First-principles data

compound	space group	method	result
Mg3Sn5	Cmmm, #65	r2SCAN	reflectance (450 nm) 80 %; reflectance (550 nm) 79 %; reflectance (633 nm) 82 %; reflectance (650 nm) 83 %
C18H20CuN4O6	P-1	r2SCAN+rVV10	mean spins with what they induce (Cu) 1 μB
Li4CrGeO6	C2	r2SCAN+U	energy above hull 18 meV/atom; density 4.09 g/cm³
CeHBrCl	P63mc, #186	r2SCAN+rVV10	energy of formation -1.91 eV/atom